DFT results

At the HSE level, K4CdV5O15Cl [P4] shows a calculated band gap of 3.53 eV.
According to r²SCAN+rVV10, Na2Co(CO3)2 [R-3] has a bulk modulus of 86 GPa.
According to HSE, RaCa2O3 [P-3m1] has a calculated least direct gap of 3.86 eV.
According to r²SCAN+rVV10, a (100)-oriented Ga4SbP3 surface [Amm2] has a surface energy of 0.82 J/m².